DFT results

| Compound | Symmetry | Case | Theory | Calculated E_gap [eV] |
|---|---|---|---|---|
| MgAg2SiTe4 | I-42m | -3% biaxial strain in the (100) plane | HSE06 | 1.34 |